Simulation summary

formula; space group; system; theory; result; experiment
rhombohedral bismuth iron oxide; -; -; HSE06 hybrid DFT; total magnetic moment per atom 0.00 μ_B/atom; BiFeO3 (perovskite): saturation moment per atom 0.01 μB (in a saturating field, 5 K, weak ferromagnetism of canted antiferromagnet, epitaxial film, SQUID magnetometry)
monoclinic La2CuSnO6; P21/c; element: Cu; PBEsol+U+V; "average U value from linear response theory 9.35 eV; linear-response inter-site V averaged over the ligands 0.76 eV; d character of the VBM (PBEsol+U+V) 8 %"; -